| crystal | space group | system | functional | remark | result |
|---|---|---|---|---|---|
| hydroxylated (101) face of α-cristobalite SiO2 with 4.9 OH nm⁻² present as single silanols | - | band of the antisymmetric C-H stretch of CH3 bonded to N (the higher in wavenumber of 2 such; 5 modes per cell) at the reacting site after the step Hf-O-H* + Hf(NMe2)4 → Hf-O-Hf(NMe2)3* + HNMe2 (earlier: HfCl4 binds at O-H and loses Cl as HCl, then H2O replaces the grafted group's Cl with OH, releasing HCl (three times)), lateral cell size 1.6 nm² | rev-vdW-DF2 | the product may have lower forms | ⟨d⟩ of the stretching bonds 1.103 Å |
| baddeleyite-type hafnium oxide | - | S-on-O substitution next to a Zr-on-Hf substitution, charge -1, spin 1/2, on the O site with 3 Hf at a mean 2.08 Å, about C1 symmetry, nucleus: Hf with 7 O at 2.05 to 2.27 Å, 3.16 Å from the atom with the most spin | DFT-HSE06 | hardly checked against measurements for such a metal; the isotropic part lacks core polarization | A_iso(¹⁷⁷Hf) -14.5 MHz; ¹⁷⁷Hf anisotropic hyperfine parameter b (A∥ = a + 2b) 3.48 MHz |
| amorphous InGaZnO4 with a surface OH density of 6.9 nm⁻² | - | surface O atom (bonded to H and Ga, and to Ti of the adsorbate; 1.2 Å below the adsorbate-free surface's top heavy atom) beside the adsorbed product of the step O-TiCl3* + H2O → O-TiCl2(OH)* + HCl (earlier: TiCl4 binds at O-H and loses Cl as HCl), coverage 0.86 × 10¹⁴ cm⁻² | r²SCAN+rVV10 | one small patch, and a learned potential made the glass; the surface is metastable, as it has a lower form; the product may have lower forms | internuclear distance of the oxygen-hydrogen bond 0.97 Å; internuclear distance of the oxygen-gallium bond 1.99 Å; surface–adsorbate O–Ti bond length 2.01 Å |
| one Ti atom on free-standing monolayer 1H-MoTe2 with one Te vacancy in the upper face | - | - | rev-vdW-DF2 on r²SCAN+rVV10 geometries | the same calculation in r2SCAN+rVV10 missed its lab check | binding energy at the most stable site, relative to the free atom (positive = bound) 5.83 eV; transition-state energy relative to the isolated atom, for passage through the sheet -1.85 eV; ΔE at the most stable site, relative to an adatom on the defect-free sheet -3.87 eV; energy at the top of the pass-through path measured from the adatom state on the pristine monolayer 0.11 eV |
| zinc blende ZnSe | F-43m | P-on-Se substitution, -1 charge state, excluding phonon scattering by free carriers | HSE06 (partly with r²SCAN force constants) + T-matrix and Boltzmann transport | the same calculation in r2SCAN missed its lab check on dopants that give free carriers; the defect's scattering is probably a little low | defect concentration for a 10% reduction in lattice thermal conductivity at 300 K 8.4e+19 cm⁻³ |
| hydrogen-terminated GaN(0001) surface | - | neutral Sn atom on Ga's site, 0.75 ML H coverage, 1.05 nm² surface cell | r²SCAN+rVV10 | the polar slab has an unscreened field; the reference has a trapped carrier, so it depends on that one's depth | mean length of the Sn atom's bonds to the host (in the top atomic layer (a covered site)) 2.07 Å; mean Sn–host bond distance, first atomic layer (threefold site) 2.09 Å; d_mean of the Sn–host bonds, Sn in the 3rd atomic layer 2.05 Å; average bond length between Sn and its host neighbors in the fifth atomic layer 2.04 Å |
| a-InGaZnO (In:Ga:Zn = 1:3:2) | - | In atom (bonded to 5 O; 3.44 Å from the defect) at an O vacancy (charge +2; the missing O was bonded to 1 In and 2 Ga; nearest metals Ga at 2.4 Å, In at 2.5 Å, Ga at 2.5 Å, Zn at 2.9 Å and Zn at 3.3 Å) | DFT-r2SCAN | not checked against measurements; a learned potential made the glass; without the cell's charged background, about 0.2 eV higher per unit of positive charge; with the core hole its sign may differ | initial-state ΔBE(In 1s) vs. the In mean in the defect-free film -0.03 eV; initial-state indium 1s core-electron binding energy minus that of the same atom without the defect -0.04 eV |
| isolated slab with 8 metal-atom layers built from bulk ferroelectric Pca21 Hf0.5Zr0.5O2 in the (101) orientation | - | polar c axis, layer-by-layer Hf/Zr ordering, OH⁻ and H⁺ adsorbed on the positive and negative faces respectively, each at 1 per 37 Å² | HSE06 on r²SCAN+rVV10 geometries | not checked against measurements; the bare film is only metastable; sensitive to the arrangement of H | ionisation energy minus that of the adsorbate-free film (taken from the bulk valence band edge, mean of both sides) -0.48 eV |
| a-InGaZnO (In:Ga:Zn = 1:2:1) | - | Zn atom (bonded to 4 O at 1.88 to 2.11 Å), undefected host, quenched structure no. 8 | r²SCAN with semicore states | such values missed their lab check; a learned potential made the glass; the sign means little, as η is near 1 | ⁶⁷Zn quadrupole coupling C_Q (eQV_zz/h) 24.3 MHz |
| Zn/Sn co-substituted wurtzite AlN with cation-site fractions of 8.33% Zn and 8.33% Sn | - | σ = 0, Al40Zn4Sn4N48 SQS (one configuration), lowest path found for P reversal of 48 f.u., no constraint on the path | DFT-r2SCAN | not checked against measurements | polarization switching barrier 89.5 meV per formula unit |
| Cr_1 on W(100) | - | - | r²SCAN+rVV10 | this method missed its lab check on barriers; functionals disagree on its spin; the slab's magnetism may be an artefact | adatom migration barrier for hopping in the most favorable direction 0.707 eV; hopping diffusion barrier along the second easiest direction 0.885 eV; barrier for replacement of a surface-layer atom by the adatom (exchange process) 1.698 eV |
| reaction Rh(Me-amd)(CO)2* → Rh(Me-amd)(CO)* + CO* on Rh(111) precovered with 10.2 H per nm² | - | 1.57 nm² cell, Me-amd: N,N'-dimethylacetamidinate | harmonic transition-state theory on optB88-vdW//rev-vdW-DF2 | the same calculation in rev-vdW-DF2 missed its lab check on clean surfaces' barriers; may be too fast, as any rise to the separated fragments isn't counted | log10 of the reactive sticking coefficient at 300 °C, neglecting site blocking by the layer 0.0 |
| iridium (Ir) | Fm-3m | cleavage fracture along a (111) sheet of H_i defects, 31.27 H atoms/nm² (2 per primitive in-plane cell), charge-neutral supercell, cleaved between atomic layers 2.22 Å apart | PBEsol on rescaled r²SCAN geometries | not checked against measurements; the guests by themselves already part the crystal | change in rigid work of separation per H atom relative to the pure crystal -1.05 eV; maximum traction under rigid separation (estimated at the r2SCAN peak-traction opening) 1.06 GPa; relative shift of the maximum traction from the pure-crystal value, estimated at the opening of maximum traction in r2SCAN -97.7 % |
| clean Si(001) 2×1 | - | reaction Si3H8(g) → Si3H7* + H* (dissociative adsorption) at facing atoms of two dimer rows (bare Si and bare Si), 2.36 nm² slab cell | r²SCAN+rVV10 | - | ΔZPE_ads before reaction 0.02 eV; zero-point correction to ΔE_rxn, from the separated reactants to the product 0.03 eV |
| isolated slab with 10 metal-atom layers built from bulk ferroelectric Pca21 ZrO2 in the (011) orientation | - | polar along c, both faces bare | r²SCAN+rVV10 | not checked against measurements | E_rel of the parent crystal (reference: bulk monoclinic P21/c) 34.8 meV per cation |
| rock salt AlN with As on 4.17% of the anion sites | - | fully relaxed Al48N46As2 supercell | DFT-PBEsol | not checked against measurements | a 4.112 Å |
| thermal ALD of Co on Co(0001) from Co(tmeda)Cl2, then HCOOH | - | doses: 10 Pa for 2 s then 100 Pa for 10 s, with 5 s purges, tmeda: tetramethylethylenediamine | a mean-field microkinetic model on optB88-vdW//rev-vdW-DF2 (worse than guessing on published processes) | this model missed its lab check; the model has no sink for the precursor's carbon, so any that stays limits growth; no sign that the precursor is stable | ALD process window, max. temperature (50–400 °C scanned) 400 °C |
| the reaction CH3NH* → CH3* + NH* on Al-terminated Ni2Al3(10-11) | - | - | RPBE//rev-vdW-DF2 | - | forward activation barrier from the adsorbed reactant 2.33 eV |
| beta-silicon nitride | - | Ge-on-Si substitution next to a Ge-on-Si substitution, charge -1, spin 1/2, about C1 symmetry, nucleus: Ge with 4 N at 1.87 to 1.93 Å, part of the defect and with the most spin | r²SCAN on HSE06 geometries | this charge is never the stable one; the isotropic part lacks core polarization | ⁷³Ge isotropic HF parameter a -586 MHz; anisotropic ⁷³Ge hyperfine coupling constant b (A∥ = a + 2b) -11.1 MHz |
| clean (111) surface of copper | - | C atom (bonded to 3 H and Si; one of 2 alike) of intact adsorbed SiMe2(OMe)2, coverage 1.14 × 10¹⁴ cm⁻² | PBEsol ΔSCF on r²SCAN+rVV10 geometries | not checked against measurements; the hole is probably overscreened in this small cell | core-level C 1s binding-energy shift (relative to C bonded to 3 H and Si in gaseous SiMe2(OMe)2, after adding the adsorbate-free surface's work function) -0.30 eV |
| 4H-SiC | P63mc | Ga on Si's site next to interstitial O, 4H polytype, charge 0, Cs symmetry, local vibrational mode: the highest of 2, mainly a stretch of C-O | DFT-r2SCAN | - | harmonic vibrational frequency 1281 cm^-1; harmonic vibrational frequency with ¹⁸O substituted for ¹⁶O at the defect O atom 1250 cm^-1; harmonic vibrational frequency with carbon-13 substituted for carbon-12 at a neighbouring site 1.36 Å from the defect's oxygen atom 1255 cm^-1 |
| a-InGaZnO (In:Ga:Zn = 1:3:6) | - | Zn atom (bonded to 4 O; 3.67 Å from the defect) (the lower in shift of 2 such) at interstitial H (charge -1; as H on metal; nearest metals Zn at 1.7 Å, Zn at 1.9 Å, Zn at 2.0 Å, Zn at 3.1 Å and Zn at 3.4 Å) | DFT-r2SCAN | not checked against measurements; a learned potential made the glass; usually not the lowest form at this charge; includes a lasting rearrangement of the glass; without the cell's charged background, about 0.2 eV higher per unit of positive charge; with the core hole its sign may differ | initial-state ΔBE(Zn 1s) vs. the Zn mean in the defect-free film -0.21 eV; initial-state zinc 1s core-electron binding energy minus that of the same atom without the defect 0.09 eV |
| w-aluminum nitride | - | aluminum–nitrogen divacancy, spin-polarized, total moment 1 μB at charge state -1 and 0 μB at charge state -2 | HSE06 + one-dimensional multiphonon theory | the carrier changes its orbital on the way; such values missed their lab check badly, and real capture can be far faster | direct nonradiative multiphonon electron capture cross section at T = 300 K, initial charge state -1 5.4e-23 cm²; direct nonradiative multiphonon electron capture cross section at T = 450 K, initial charge state -1 1.3e-21 cm²; electron capture coefficient Cn at 300 K by direct multiphonon capture, initial charge state -1 1.2e-15 cm³/s; Ea of the electron capture cross section around 300 K, defect initially in charge state -1 0.19 eV |
| zinc blende aluminum antimonide | - | Mo-on-Al substitution, q = +1, spin state 2S = 2 | PBEsol (partly with r²SCAN force constants) + T-matrix | not checked against measurements; the defect's scattering is probably a little low; a charged defect's resonance can depend on the cell's size; leaves out scattering by the defect's spin or reorientation | minimum resonant phonon-scattering frequency, sharp or broad, from the phase shifts δ(ω) 1.6 THz |
| aqueous Si-O scission with H3PO4 as the etching species (Si(OH)F2-OSiH3 cluster for SiO2) | - | 2 additional explicit water molecules, 1 M etchant, associative mechanism | ωB97M-V/SMD//B3LYP-D4 | this method missed its lab check; in ωB97M-V/SMD it lies below a neighboring minimum, so is no barrier from that side | ΔG of TS2 vs. separated reactants (H transfer, 25 °C) 45.8 kJ/mol; TS3 free energy vs. free reactants (Si-O bond rupture, 25 °C) 45.4 kJ/mol |
| S-adsorbed Ru(10-10) (θ = 1.1 S/nm², initially adsorbate-free surface) | - | lateral cell area of 0.92 nm² | RPBE//r²SCAN+rVV10 | r2SCAN+rVV10 missed its lab check on level shifts; r2SCAN+rVV10's magnetism here may be an artefact | E_vac − EF 4.59 eV; ΔΦ relative to the unmodified surface 0.02 eV |
| Si0.5Ge0.5(100)-(2×1) slab with every dimer atom bonded to a single H | - | etch step H(g) → H (on its neighbour Si), with the surface's Ge-Si parted (the first reaction of H• near the Ge-Si dimer bond of (*Si)2(*SiH)GeH), near the site: one Si atom starts bonded to H at 1.49, Ge at 2.38, Ge at 2.39, Ge at 2.44 Å, 1.22 nm² cell | r²SCAN+rVV10 | one random arrangement of the alloy | change in zero-point energy from the separated reactants to the product 0.20 eV |
| intermediate IM2 in the Ge-Si bond-breaking reaction of OH⁻(aq) with the SiGe model cluster GeH(SiH3)F-SiH3 | - | 3 further explicit waters, etchant at 1 mol/L, associative path; at this point: with the bond broken and a new group on the center | ωB97M-V/SMD//B3LYP-D4 | - | IAO charge on the leaving Si -0.25 e; Wiberg bond index (WBI) for the new Ge-O bond 0.81 |
| gaseous ReO3F | - | name: fluorotrioxorhenium | binary-encounter-Bethe (BEB) theory on G0W0 levels//ωB97X-D3(BJ) | not checked against measurements | maximum total electron ionization cross section σ_max 9.54 Å²; energy of the electron-impact ionisation cross-section maximum 102 eV |
| MgZn3Se4 | P-43m | C-on-Se substitution, ordered alloy | G0W0@r²SCAN + r²SCAN relaxation energies | the host's gap may be too narrow; not converged with the cell's size; not checked against measurements | trap level Et − Ev (-2/-1) 2.14 eV |
| hydroxylated hexagonal La2O3(0001) (10.0 OH nm⁻²) | - | reaction OH* + EtSH → SEt* + H2O (surface group's replacement), 1.20 nm² slab cell | HSE06-D3(BJ)//r²SCAN+rVV10 | not checked against measurements; a barrierless path may exist; a higher saddle may lie on the way; a lower path may exist; the product isn't quite the equation's; the saddle covers only a later part of the step; the saddle covers only part of the step | reverse reaction barrier measured from an intermediate 0.07 eV |
| amorphous gallium zinc oxide with an atomic Ga:Zn ratio of 2:1 | - | O atom (bonded to 1 Ga and 2 Zn; 2.83 Å from the defect) at an O vacancy with one H 2.2 Å away (charge -1; as H on metal; the missing O was bonded to 2 Ga and 1 Zn; the metals nearest to the vacant site are Ga at 1.2 Å, Zn at 1.9 Å, Ga at 2.4 Å, Ga at 2.7 Å and Zn at 3.1 Å) | DFT-r2SCAN | not checked against measurements; a learned potential made the glass; metals trap two of the electrons; without the cell's charged background, about 0.2 eV higher per unit of positive charge; with the core hole its sign may differ | initial-state ΔBE(O 1s) vs. the O mean in the defect-free film -0.43 eV; initial-state oxygen 1s core-electron binding energy minus that of the same atom without the defect 0.09 eV |